Simulation summary

TaBiBa$_{2}$O$_{6}$ (C2/m, monoclinic) (+3% biaxial strain in the (010) plane, other dimensions held) was studied in r²SCAN, where its electron band mass equals 0.52 m₀.

MoOBr$_{2}$ (C2/m, monoclinic) (+1.2% biaxial strain in the (100) plane) was studied in LDA, where its average DOS within approximately ±0.2 eV of the Fermi level equals 0.385 states/eV per atom, its E$_{strain}$ equals 5.498 meV per atom and its mean in-plane normal stress in the tension-positive convention equals 3.425 GPa.

Within PET-OMat-S (machine-learned potential), Fe$_{3}$B (I$\bar{4}$2m, tetragonal) is found to have a lowest zone-center optical phonon frequency (negative if imaginary) of -61.93 cm^-1.

RhIrBaO$_{6}$ (P$\bar{3}$1m, trigonal) was studied in GGA-PBEsol, where its nearest-neighbor distance averaged over all atoms equals 2.020 angstrom, its cell parameter a equals 5.281 angstrom, its c equals 10.94 angstrom and its Ba-site bond length averaged over the 6 nearest neighbours equals 2.663 angstrom.